Simulation summary

chabazite-type SiO2 with 2 bridging CF2 groups
functional: PBE-D3
DC dielectric constant: 3.01
H2O binding energy: 41.0 kJ mol⁻¹
volumetric mass density: 1.61 g/cc